Computed values

| compound | case | theory | spread of the adsorption energy of H over BEEF-vdW's ensemble [eV] | spread of the adsorption energy of S over BEEF-vdW's ensemble [eV] | spread of the adsorption energy of H less that of S over BEEF-vdW's ensemble [eV] |
|---|---|---|---|---|---|
| keithconnite (Pd20Te7) | (01-12) surface | the study of adsorption in BEEF-vdW (on RPBE's structures) | 0.09 | 0.22 | 0.15 |